First-principles data

Cd4Mg2S3Se3 [P3m1] was studied in GGA-PBEsol, where its average volume per atom equals 26 Å³ per atom.